a-InGaZnO₄ (cooling rate 270 K/ps), Ga atom (bonded to 4 O at 1.84 to 1.91 Å), defect-free, melt-quenched sample 3
functional: HSE06 on r2SCAN geometries
remark: such values missed their lab check; a learned potential made the glass
C_Q(⁷¹Ga): 13.7 MHz

amorphous Ga₂O₃ (a-Ga₂O₃), Ga atom (with a share of the trapped electrons; neighbours O at 1.89, 1.92 and 2.08 Å; nearest metal Ga at 2.54 Å; 1.28 Å from the defect) at an O vacancy holding one H (charge -1; as H on metal; the missing O was bonded to 3 Ga; nearest metals Ga at 1.3 Å, Ga at 1.6 Å, Ga at 2.6 Å, Ga at 3.5 Å and Ga at 3.5 Å)
functional: LAK on r2SCAN geometries
remark: such values missed their lab check; a learned potential made the glass; metals trap two of the electrons, and in HSE06 such forms are almost never as stable as charge +1
C_Q(⁷¹Ga): -34.7 MHz
asymmetry parameter η of the electric field gradient tensor: 0.73